Simulation summary

α-cristobalite SiO2(101) slab terminated by 4.9 single Si–OH groups per nm² of surface, etch step (*CH2)Si(CH3)3 + HF(g) + NH3(g) → *CH3 + NH3(g) + SiF(CH3)3(g) (HF breaking the last Si-C back bond, with NH3 as the proton's relay), in-plane cell area of 1.63 nm² by HSE06-D3(BJ)//r²SCAN+rVV10 with a ωB97M-V cluster correction (remark: r2SCAN+rVV10 missed its lab check on barriers; a barrierless path may exist; the saddle covers only part of the step) -> activation barrier (from the adsorbed state) 2.02 eV, transition-state energy (relative to the separated reactants) 0.57 eV, reverse barrier (from the adsorbed products) 2.74 eV